Computed values

| Formula | Symmetry | System | Method | net unpaired spin on all copper atoms combined [electrons] | net unpaired spin on all lithium atoms combined [electrons] | net unpaired spin on all oxygen atoms combined [electrons] | net unpaired spin on all zinc atoms combined [electrons] |
|---|---|---|---|---|---|---|---|
| wurtzite zinc oxide | P6_3mc | Cu_Zn–Li_Zn, spin-1/2 center with charge -1, near-Cs symmetry | r2SCAN on HSE06 geometries | 0.69 | 0.00 | 0.29 | 0.02 |